Calculations on polar orthorhombic (Pca21) ZrO2 with Ti on 6.25% of the cation sites (clamped to the polar phase's (111) plane at 0% biaxial strain, in its own lowest orientation, one quasi-random Zr30Ti2O64 cell) with HSE06 on r²SCAN+rVV10 geometries (remark: not checked against measurements) yield an energy relative to the polar Pca21 film of 0.0 meV per formula unit.

With PBEsol on r²SCAN geometries, we obtain for Na interstitial in a-SiOCN with 11% H (charge q = +1, EF − E_VBM = Eg/2, mean of the per-cell minimum-energy sites) (remark: not checked against measurements; the glass is a bond-switching model; the glass settled further in some cells) a solution energy (against bulk Na) of -1.27 eV and a solution energy (against a free Na atom) of -2.42 eV.

With r²SCAN+rVV10, we obtain for ZnEt2 adsorbed on hydroxylated bixbyite Y2O3(111), with 3.1 bridging OH per nm² (coverage 0.52 per nm², intact) (remark: not checked against measurements) an adsorption energy (negative if bound) of -1.46 eV.

With DFT (PBEsol), we obtain for Ta (space group Im-3m) (under uniaxial compression along [110], all other stress components relaxed) (remark: not checked against measurements) an ideal compressive strength (first peak of the true stress) of 14.3 GPa and an engineering compressive strain at the peak stress of 11.2 %.

With r²SCAN+rVV10 + spin-orbit coupling, we obtain for Pt-substitutional Ag in freestanding ML 1T-PtSe₂ (remark: depends on the cell's size; such values missed their lab check) a transition level above valence band (-1/-2) of 1.91 eV, a transition level below conduction band (-1/-2) of -0.52 eV and a transition level relative to the vacuum level (-1/-2) of -3.84 eV.

With binary-encounter-Bethe (BEB) theory on Hartree-Fock orbitals with an ωB97M-V threshold, we obtain for gaseous CH2tBu (name: neopentyl radical) (remark: not checked against measurements) a total electron-impact ionization cross section at 70 eV of 13.3 Å², a total electron-impact ionization cross section at 100 eV of 13.0 Å², a total electron-impact ionization cross section at 200 eV of 10.3 Å², a total electron-impact ionization cross section at 500 eV of 5.99 Å² and a total electron-impact ionization cross section at 1000 eV of 3.62 Å².

Calculations on the surface reaction CH₃O_ads → CH₃_ads + O_ads on TiN(100), N/Ti termination with harmonic transition-state theory on r²SCAN+rVV10//rev-vdW-DF2 (remark: the same calculation in rev-vdW-DF2 missed its lab check on barriers; a structure isn't fully relaxed) yield a log10 of the forward rate constant in s⁻¹ (200 °C) of -7.4, a log10 of the forward rate constant in s⁻¹ (300 °C) of -3.8, a log10 of the forward rate constant in s⁻¹ (400 °C) of -1.2 and a log10 of the backward rate constant in s⁻¹ (300 °C, per site at unit coverages) of -6.6.

Calculations on gaseous Ni(EtCp)H⁻ (doublet, anion of: (ethylcyclopentadienyl)hydridonickel) with ωB97X-D3(BJ) yield a Hirshfeld charge on the Ni atom of -0.14 e, a Hirshfeld charge on the ethylcyclopentadienyl ligand of -0.61 e, a Hirshfeld charge on the lone H on the central Ni of -0.25 e, a Hirshfeld spin population on the Ni atom of 0.96, a Hirshfeld spin population on the ethylcyclopentadienyl ligand of 0.04 and a Hirshfeld spin population on the lone H on the central Ni of 0.00.

Calculations on a phosphorus atom occupying a nitrogen lattice site (PN) in Al₇ScN₈ (space group Cm) (ordered alloy, Wyckoff position 2a, coordinated by 4 Al at an average distance of 1.94 Å) with hybrid DFT (HSE06) (remark: an unsure finite-size correction; the host's gap may be too narrow) yield a transition level above valence band (+6/+2) of 0.67 eV and a transition level below conduction band (+6/+2) of 4.70 eV.

With r²SCAN on HSE06 geometries, we obtain for a silicon atom occupying a hafnium lattice site (SiHf) in ZrHfO₄ (space group Pc) (polar orthorhombic phase, Hf and Zr in alternate (001) planes, charge -1, spin 1/2, about C1 symmetry, nucleus: Zr with 7 O at 2.09 to 2.29 Å, 3.34 Å from the atom with the most spin) a quadrupole coupling eQVzz/h of ⁹¹Zr of 19.5 MHz and a net spin on the atom (in its Voronoi cell) of 0.005 electrons.

Calculations on Ti silicate Ti-O scission by HF₂⁻ (Ti(OH)₃-OSi(OH)₃ cluster, aqueous phase) (3 additional explicit H₂O, etchant at 1 mol L⁻¹, path starting with binding of the new group at the metal center) with ωB97M-V/SMD//B3LYP-D4 (remark: this method missed its lab check; the metal has fewer neighbors than in many solids, so may react far more easily than its film; the metal may hold too few waters; ωB97M-V's barriers on metals are below measured ones; forms with a further bridge, which can be much lower, were left out) yield a gas-phase electronic part of the Gibbs energy barrier at 25 °C of 77.0 kJ/mol, a continuum solvation part of the Gibbs energy barrier at 25 °C of -13.3 kJ/mol, a zero-point part of the Gibbs energy barrier at 25 °C of -12.2 kJ/mol, a thermal enthalpy part of the Gibbs energy barrier at 25 °C of -4.1 kJ/mol and an entropic (-TΔS) part of the Gibbs energy barrier at 25 °C of 8.1 kJ/mol.

Calculations on Al–Br bond cleavage (Al(CH₃CH(CH₂)CH₃)2Br* → Al(CH₃CH(CH₂)CH₃)2* + Br*) on the Al/Sc termination of Al₃Sc(111) with optB88-vdW//rev-vdW-DF2 (remark: this method puts whole depositions too far uphill) yield a reaction energy (each species adsorbed separately) of -0.14 eV.

With ωB97M-V//ωB97X-D3(BJ), we obtain for dissociative electron attachment to gas-phase MoF₂Cl₃ yielding Cl⁻ and MoF₂Cl₂ (remark: not checked against measurements) a thermochemical threshold energy at 0 K of -1.43 eV.

With r²SCAN-D4//ωB97X-D3(BJ), we obtain for the gas-phase dissociative electron attachment e⁻ + SiPhCl3 → SiCl3⁻ + Ph (remark: not checked against measurements) a thermochemical threshold energy at 0 K of 1.32 eV.

Calculations on O absorbed interstitially just under the Al-terminated Al₃Ti(110) surface (weakest-bound O at 5.7 atoms/nm² (4/cell), most stable subsurface site at depth ≤ 2.15 Å, others still adsorbed) with rev-vdW-DF2 yield a height of O above the clean surface's top atoms of -0.81 Å, a distance from O to the nearest Al of 1.83 Å, a distance from O to the nearest Ti of 2.02 Å, a distance from O to the nearest other O of the layer of 2.71 Å and a Bader charge of O of -1.70 e.

With r²SCAN+rVV10, we obtain for a short-circuited Al(111)/wurtzite Al₀.₆₇Sc₀.₃₃N(0001)/Al(111) capacitor (sharp-interface monodomain model, 10 cation planes, ordered supercell with zigzag minority-cation chains, Al (fcc, Fm-3m) strained to the film's in-plane cell) (remark: not checked against measurements) a mean out-of-plane polar cation-anion offset in the bulk of 0.50 Å.